Computed values

Formula & Functional & Remark & Thermodynamic energy threshold E_thr at 0 K [eV] \\
\hline
the gas-phase dissociative ionization e⁻ + Al(GeH3)Cl2 → Al(GeH3)Cl + Cl⁺ + 2 e⁻ & B2GP-PLYP-D3(BJ)//ωB97X-D3(BJ) & not checked against measurements & 17.80 \\